Simulation summary

HSE06 predicts that Hf on Ga's site next to N on O's site in beta-Ga2O3 [C2/m] (in its lowest form at each charge) (remark: the pair may not be bound; the supercell may bias an open shell's anisotropy; not checked against measurements) has a linear strain dependence of the formation energy under in-plane biaxial tension on (001), defect charge +1, Fermi level pinned at the valence band edge of -209 meV/% and a slope of defect formation energy vs. tensile strain, uniaxial stress along [100], charge +1, Fermi level at the valence band edge of -55 meV/%.